Computed values

Q: What does PBEsol+SOC give for a (001) thin film of ScGaAl (slab thickness of about 8 Å, indexed in the ordered cell, Ga atoms nearest the surface replaced with In)?
A: The density of states within about 0.2 eV of the Fermi energy is 0.636 states/eV per atom.

Task: estimate the GGA-PBEsol result for monoclinic MgPd2Ag6 (001) (space group No. 12) (12.0 Å thick film).
Answer: density of states within about 0.2 eV of the Fermi energy 0.313 states/eV per atom

Q: What does BEEF-vdW give for tetragonal BaScAu (100) (space group No. 129) (12.0 Å thick film)?
A: The density of states within about 0.2 eV of the Fermi energy is 1.548 states/eV per atom.

Q: What does HSE06 give for the (100) surface of Ni2CuAl (space group I4/mmm) (9.3 Å film)?
A: The density of states within about 0.2 eV of the Fermi energy is 0.252 states/eV per atom.

Task: estimate the r2SCAN+rVV10 result for rhombohedral Ir2CoAl4 (0001) (space group No. 166) (6.6 Å thick film).
Answer: density of states within about 0.2 eV of the Fermi energy 0.528 states/eV per atom

Task: estimate the r²SCAN result for tetragonal Ni8P (space group No. 139).
Answer: density of states within about 0.2 eV of the Fermi energy 0.880 states/eV per atom, degree of spin polarisation around E_F -51.83 % and largest on-site spin moment 0.595 μ_B

Q: What does HSE06 give for rhombohedral Pt2Sn3 (10-11) (space group No. 167) (5.6 Å thick film)?
A: The density of states within about 0.2 eV of the Fermi energy is 0.376 states/eV per atom.

Q: What does r²SCAN give for hexagonal FeCo4Pt (10-10) (space group No. 191) (10.4 Å thick film)?
A: The density of states within about 0.2 eV of the Fermi energy is 0.731 states/eV per atom, the degree of spin polarisation around E_F is -62.60 % and the largest on-site spin moment is 3.100 μ_B.